{"compound": "Cl₆CsFrTe", "space_group": "No. 216", "method": "MS2", "calculated band gap [eV]": 2.9}
{"compound": "intermetallic VMo", "system": "(001) surface slab, ~12 Å slab cut parallel to {100} of the cubic parent structure, with Cr occupying the outermost Mo sites", "method": "SOGGA", "remark": "doubtful", "calculated band gap [eV]": 0.0}
{"compound": "tantalum germanide Ta₂Ge", "space_group": "No. 140", "system": "(101) face, thickness t = 8.0 Å", "method": "HSE06 hybrid DFT", "calculated band gap [eV]": 0.0, "experiment": "bulk Ta2Ge (phase not stated): band gap = 0 eV (a metal, no gap)"}
{"compound": "intermetallic La₅Ag₄Al(101) slab", "space_group": "No. 123", "system": "thickness t = 11.0 Å", "method": "r²SCAN+SOC", "calculated band gap [eV]": 0.0}
{"compound": "magnesium zinc nickel oxide Mg₄Zn₃NiO₈", "space_group": "No. 156", "method": "r2SCAN meta-GGA", "remark": "doubtful: the run may have ended in a false, metastable or unconverged electronic or spin state", "calculated band gap [eV]": 0.0}
{"compound": "ZnVO3", "space_group": "P-1", "system": "(001) surface, 10.0 Å film", "method": "HSE06 hybrid DFT", "calculated band gap [eV]": 3.0}
{"compound": "BaPbZr2O6", "space_group": "Fm-3m", "method": "HSE06 hybrid DFT", "calculated band gap [eV]": 4.3}
{"compound": "intermetallic Sc₃NiZn₂(010) slab", "space_group": "No. 65", "system": "thickness t = 6.9 Å", "method": "WC", "calculated band gap [eV]": 0.0}
{"compound": "S₅SeZn₆", "space_group": "No. 21", "method": "HSE06 hybrid DFT", "calculated band gap [eV]": 3.1}
{"compound": "N₂OZr₆(001) slab", "space_group": "No. 58", "system": "thickness t = 4.9 Å", "method": "DFT-LDA", "calculated band gap [eV]": 0.0}
{"compound": "intermetallic FePd₅", "system": "(010) surface slab, with a thickness of about 11 Å", "method": "HSE06 hybrid DFT", "calculated band gap [eV]": 0.0}
{"compound": "hafnium zirconium bismuth antimonide HfZrBiSb", "system": "(112̄0) surface slab, around 10 angstroms thick, outermost bismuth swapped out for lead", "method": "HSE03", "calculated band gap [eV]": 0.0}